First-principles data

With DFT (PBEsol), we obtain for perovskite SrZrO3 with 2 Ga for Zr and 1 O vacancy in 8 formula units (lowest arrangement found, stress-free, space group Amm2, pseudocubic axes a ≤ b ≤ c) (remark: not checked against measurements; its symmetry isn't settled) a length of lattice vector a of 4.036 Å, a b-axis lattice constant of 4.036 Å, a cell parameter along the c axis of 4.051 Å, a V per formula unit of 65.99 Å3, an average bond angle at anions shared by neighboring octahedra of 158.9 deg and a maximum deviation of the cell angles from 90° of 0.1 deg. Calculations on a S–O defect pair (S_O–Oᵢ) in monoclinic HfO₂ (P2₁/c) (in its lowest form at each charge) with hybrid DFT (HSE06) (remark: not checked against measurements) yield a relaxation volume at charge -2, Fermi level at the top of the valence band of 8.5 Å3, a relaxation volume for q = -2, EF at the CBM of 8.4 Å3, a sensitivity of the defect formation energy to biaxial tensile strain in the (001) plane, charge state -2, electron chemical potential at the VBM of -222 meV/% and a slope of defect formation energy vs. tensile strain, uniaxial stress along [100], charge -2, Fermi level at the valence band edge of -65 meV/%. Calculations on an Al atom (in C4H10AlO; bonded to O and C, and to 2 O of the surface) of the adsorbed product of the step O-AlEt2* + H2O2 → O-AlEt(OEt)* + H2O (earlier: AlEt3 monomer binds at O-H and loses Et as C2H6) on α-Al₂O₃ (0001) (hydroxylated, bridging OH: 15.3 nm⁻²) (coverage 0.73 per nm²) with PBEsol ΔSCF on r2SCAN+rVV10 geometries (remark: its lab check passed, but had no case like this; the product may have lower forms) yield a ΔBE(Al 2p3/2) vs. the substrate peak of -0.01 eV. With PBE0-D3(BJ)/SMD//B3LYP-D4, we obtain for the aqueous cleavage of the Ge-Si bond of GeH(OH)2-SiH3 (a cluster model of SiGe) by water (helped by NH3) (3 further explicit waters, etchant at 1 mol/L, associative path) (remark: this method missed its lab check; ωB97M-V's barriers for Ge and SiGe are far above those from measured etch rates) a Gibbs free energy barrier at 25 °C (largest rise from the reactants or any preceding minimum) of 114.0 kJ/mol and a base-10 logarithm of the per-bond Eyring rate in s⁻¹ at 25 °C and an etchant concentration of 1 mol L⁻¹ of -7.2. With DFT (PBEsol), we obtain for BeO (P6₃mc) (wurtzite structure, in tension along [10-10], other stresses relaxed) (remark: not checked against measurements) an engineering strain corresponding to the ideal tensile strength of 15 %. With hybrid DFT (HSE06), we obtain for Hf-site Ag (AgHf) in ordered Hf₀.₅Zr₀.₅O₂ (Pc) (polar orthorhombic phase, Hf and Zr in alternate (001) planes, charge 0, spin 1/2, about C1 symmetry, nucleus: O with 2 Hf at 2.10 to 2.14 Å, 1 Zr at 2.19 Å and 1 O at 2.20 Å, 2.2 Å from the atom with the most spin) a ¹⁷O isotropic hyperfine coupling constant of -54.0 MHz, a ¹⁷O dipolar hyperfine coupling T (A∥ = a_iso + 2T) of -57.2 MHz, a ¹⁷O CQ of -4.76 MHz, a η of 0.17, a spin density integrated over the atom's Voronoi cell of 0.348 electrons and a s-orbital spin population in the atom's PAW sphere of 0.009 electrons. Calculations on a Si–Si defect pair (SiZr–SiZr) in monoclinic ZrO₂ (charge -1, spin 1/2, about C1 symmetry, nucleus: Zr with 7 O at 2.08 to 2.46 Å, with the most spin) with hybrid DFT (HSE06) (remark: hardly checked against measurements for such a metal; this charge is never the stable one; much of the isotropic part may be the PAW potential's error; the isotropic part is numerically unsure by about 3 MHz; the orbital term is left out, and may be large; the isotropic part lacks core polarization) yield a ⁹¹Zr principal hyperfine coupling constant of smallest magnitude of 33.6 MHz, a zirconium-91 principal hyperfine coupling (intermediate in magnitude) of 57.8 MHz and a ⁹¹Zr principal hyperfine coupling constant of largest magnitude of 73.2 MHz. With hybrid DFT (HSE06), we obtain for Al-site Cr (CrAl) in Al₇BN₈ (Cm) (an ordered alloy, on the 4b site with 4 N neighbours at a mean 1.90 Å) (remark: this method missed its lab check on levels) a zero-phonon energy for electron capture at a centre of charge +1 of 2.64 eV, a lattice reorganization energy λ (e⁻ capture, initial q = +1) of 1.36 eV, an average phonon energy for electron capture in charge state +1 of 76 meV, a lower limit on the Huang–Rhys factor for electron capture by a center of charge +1 of 18.0, a classical barrier height Eb for radiationless electron capture at defect charge +1 of 0.30 eV and a luminescence peak if a centre of charge +1 captures an electron radiatively of 1.28 eV. Calculations on the reaction Hf(cyclo[CCHCHCHCH])Cp(NH)Cl* → Hf(cyclo[CCHCHCHCH])Cp(NH)* + Cl* on Hf/N-terminated HfN(100) with harmonic transition-state theory on optB88-vdW//rev-vdW-DF2 (remark: the same calculation in rev-vdW-DF2 missed its lab check on barriers) yield a log₁₀ of the forward rate constant kf (s⁻¹) at 200 °C of 1.5, a log₁₀ of the forward rate constant kf (s⁻¹) at 300 °C of 3.3, a log₁₀ of the forward rate constant kf (s⁻¹) at 400 °C of 4.6 and a log10(k_rev/s⁻¹) at 300 °C, per site at unit coverages of -1.0. With r2SCAN on HSE06 geometries, we obtain for Y-site Zn (ZnY) in cubic Y₂O₃ (charge 0, spin 1/2, on the Y site with 6 O at a mean 2.28 Å, about C1 symmetry, nucleus: O with 3 Y at 2.26 to 2.37 Å, with the most spin) (remark: a lower, rearranged state exists) a ¹⁷O CQ of -13.1 MHz and a spin density integrated over the atom's Voronoi cell of 0.734 electrons. Calculations on W(CO)6 adsorbed on bare In0.5Ga0.5As(110) (coverage 0.69 per nm², intact) with rev-vdW-DF2//r2SCAN+rVV10 (remark: the same calculation in r2SCAN+rVV10 missed its lab check; the alloy is an ordered stand-in) yield a binding energy to the surface (negative if bound) of -0.42 eV. With r2SCAN ΔSCF, we obtain for Ge on La's site next to Ge on La's site in hexagonal La2O3 (P-3m1) (charge 0, atom: O with 2 Ge at 1.82 to 2.07 Å and 2 La at 2.63 Å, 1.8 Å from the defect) (remark: such values missed their lab check) an O 1s binding energy shift with respect to the corresponding site in the pristine bulk of 1.29 eV, an O 1s core-level binding energy shift relative to the average over O sites in the perfect crystal of 1.42 eV, an O 1s BE shift due to initial-state effects, relative to the same lattice site in the pristine bulk of 1.13 eV and a ΔEB(O 1s) due to final-state effects (vs. the same site in the pristine host) of 0.16 eV.